DFT results

VIrSe4 (Cm, monoclinic) / r2SCAN+rVV10 / formation energy: -0.64 eV/atom
CuYCaTeSe2 (Cmcm, orthorhombic), calcium-site vacancy / r2SCAN+rVV10 with HSE06 band edges / transition level above valence band (0/-1): 0.03 eV / transition level below conduction band (0/-1): 1.44 eV / transition level above valence band (-1/-2): 0.13 eV / transition level below conduction band (-1/-2): 1.34 eV
beta-silicon nitride (P6_3/m, hexagonal), silicon-site hafnium adjacent to silicon-site aluminum / hybrid DFT (HSE06) (remark: some electrons of Al_Si–Hf_Si(-2) may be the host's own) / transition level above valence band (-1/-2): 5.23 eV / transition level below conduction band (-1/-2): 0.54 eV
La2Si2O7 (lanthanum disilicate) (P1, triclinic), lanthanum-site iron, 1a site at (0.06, 0.53, 0.48) / r2SCAN with HSE06 band edges (remark: further charges may be stable) / zero phonon line (electron capture at charge 0): 3.40 eV / relaxation energy (electron capture at charge 0): 1.22 eV / mean phonon energy (electron capture at charge 0): 71 meV / lower bound on the Huang Rhys factor (electron capture at charge 0): 17.3 / classical barrier to nonradiative capture (electron capture at charge 0): 0.97 eV / emission peak if radiative (electron capture at charge 0): 2.18 eV